When AlMe2Cl adsorbed on Si0.5Ge0.5(100)-(2×1), with one Cl on each dimer atom (coverage 0.82 per nm², intact) is calculated with HSE06-D3//r2SCAN+rVV10 (remark: not checked against measurements; one random arrangement of the alloy; at best metastable, as a reacted form is lower in r2SCAN+rVV10), the adsorption energy (against half a free [AlMe2Cl]2 molecule) is 0.13 eV. We ran RPBE-D3//r2SCAN+rVV10 on AlCl3 adsorbed on α-cristobalite SiO2(101) with 4.9 Si-CH3 per nm² (coverage 0.61 per nm², intact) (remark: not checked against measurements) and found that its adsorption energy (against half a free Al2Cl6 molecule) is -0.03 eV.